DFT results

- diethylzinc (DEZ) adsorbed on a bare Nb(110) slab, non-dissociative adsorption, θ = 0.81 nm⁻²: rev-vdW-DF2 (remark: the same calculation in r2SCAN+rVV10 missed its lab check; at best metastable, as a reacted form is lower in r2SCAN+rVV10) E_ads (negative for stable adsorption) -1.49 eV